Simulation summary

When CdTiSeO6 [P312] is calculated with HSE06, the frequency of the lowest Γ-point optical mode (negative values denote imaginary frequencies) is 90.62 cm-1.